Simulation summary

At the r²SCAN+rVV10 level, ThOI2 (R3m, no. 160) shows a cell volume per atom of 28.8 A^3/atom.
According to r²SCAN, Ir3Zn intermetallic (R-3m, no. 166) has a cell volume per atom of 14.0 A^3/atom.